Computed values

F on O's site in amorphous InGaZnO4 (cooled at 3 K/ps), at an O site originally bonded to Ga at 1.84 Å, Ga at 1.86 Å, In at 2.20 Å | HSE06 (remark: a learned potential made the glass; not checked against measurements; one site in one model) | transition level ε(-/+) measured down from the CBM -0.60 eV
H-covered Si(001)-2×1, strained by +1.5% in its plane, reaction SiCl2(g) + H* → SiHCl2* (insertion in a surface bond) at a surface Si atom, 2.44 nm² cell | r2SCAN+rVV10 | d(Si–Si) at the TS (bond formed) 2.34 Å | d(Si–H) at the TS (bond formed) 1.64 Å | R(Si-H) in the transition-state geometry, bond broken 1.92 Å | lower limit of the transition-state imaginary frequency 429 cm-1
Ni2Si [#62] | RPBE + Boltzmann transport (remark: the same calculation in r2SCAN missed its lab check) | ρa(373 K), phonon-limited 25.4 μΩ·cm | ρph along the b axis at 373 K 24.6 μΩ·cm | c-axis phonon-limited resistivity at 373 K 29.2 μΩ·cm | direction-averaged phonon-limited resistivity at 373 K 26.2 μΩ·cm
clean MgO(100) surface, reaction Mg* + CF3COOH(g) → Mg(CF3COO)* + H* (on O) at a top Mg atom (originally bonded to 5 O), 1.41 nm² cell | ωB97M-V//r2SCAN+rVV10 (remark: not checked against measurements) | energy change on ligand uptake -2.00 eV
(100) face of β-ZrF4, reaction Zr* + 4 F* + 3 HCOOH(g) → Zr vacancy + ZrF(HCOO)3(g) + 3 HF(g) at a top Zr atom (originally bonded to 6 F), 1.54 nm² cell | r2SCAN+rVV10 (remark: this method missed its lab check on which materials etch) | overall reaction energy per atom removed 3.94 eV
gaseous [InH2Cl]2 | PBE0-D3(BJ) | dipole moment 0.01 D | HOMO energy level -8.32 eV | calculated E_gap (HOMO-LUMO) 7.03 eV | vibrational zero-point energy 73.6 kJ/mol | standard-state entropy at 298 K 389 J/(mol K) | harmonic wavenumber of the most intense infrared absorption 1900 cm-1
gaseous Ru(allyl)2(CO)2⁺, doublet, cation of: bis(allyl)dicarbonylruthenium | ωB97X-D3(BJ) | lowest Hirshfeld spin population on one allyl ligand 0.12 | highest Hirshfeld spin population on one allyl ligand 0.22 | minimum stockholder (Hirshfeld) spin population summed over C and O of one carbonyl ligand 0.01 | highest Hirshfeld spin population on one carbonyl ligand 0.04
ZnO (space group P63mc) doped with 2.6×10²¹ cm⁻³ Sb (6.25% of the Zn sublattice), periodic array of neutral dopants, at the undoped r2SCAN lattice, site symmetry 1 | r2SCAN (remark: the same calculation in HSE06 missed its lab check; another form is close in energy, and other methods may prefer it) | Δm*_opt/m*_opt due to SOC (rigid-band undoped host, same electron count) 0.0 %
gaseous Rh(MeCp)(C4H6), name: (butadiene)(methylcyclopentadienyl)rhodium | ωB97M-V//ωB97X-D3(BJ) | ΔE_relax (cation, neutral geometry → cation geometry) -0.53 eV
porous methylated silica glass (SiCOH) containing two CH3 groups per three Si (modeled by Si27C18O45H54), reaction Si-CH3 + NH3 → Si-NH2 + CH4 of one molecule with one Si-CH3 bond, at one 1.83 Å bond picked as typical, with the attacked Si bonded to 3 O and 1 C, and the leaving C to 3 H and 1 Si at angles of 110°, 110° and 112° to the bond | transition-state theory on r2SCAN+rVV10 (remark: not checked against measurements; the glass is a bond-switching model; no tunnelling or back reaction) | log10 of the attempt frequency in s⁻¹ at 25 °C, including the zero-point energy factor 13.3 | log10 rate coefficient (s⁻¹, molecule already at the bond, 400 °C) -5.5 | log10(r/s⁻¹) for the per-bond rate r at 400 °C and an equilibrium gas pressure of 1 bar -8.9 | log10 of the attempt frequency in s⁻¹ at 400 °C, including the zero-point energy factor 12.0 | log10 rate coefficient (s⁻¹, molecule already at the bond, 900 °C) 1.6 | log10(r/s⁻¹) for the per-bond rate r at 900 °C and an equilibrium gas pressure of 1 bar -2.4
self-standing CeO2(111) film of 5 cationic layers derived from the bulk Fm-3m fluorite structure, with 1 × (O replaced by 2 F) on each face per 51 Å² cell | r2SCAN+rVV10 (remark: not checked against measurements; the k-mesh can miss a band edge) | mean electron affinity χ of the two faces, referenced to the bulk conduction band minimum 5.65 eV
(100)-oriented Si0.5Ge0.5 in the 2×1 dimer reconstruction with one chemisorbed H at every dimer atom, C atom (in C4H12HfO4; bonded to 3 H and O; C-O 1.46 Å) of reacted Hf(OMe)4 (inserted into a surface Ge-Si bond), coverage 0.82 per nm² | r2SCAN ΔSCF on r2SCAN+rVV10 geometries (remark: not checked against measurements; one random arrangement of the alloy; other products may be lower; less sure, as electrons probably drifted into a level that the hole pulls down) | shift in carbon 1s binding energy from that of C bonded to 3 H and O in vapor-phase hafnium tetramethoxide -0.44 eV | final-state (screening) part of the C 1s shift (relative to C bonded to 3 H and O in gaseous Hf(OMe)4) -1.70 eV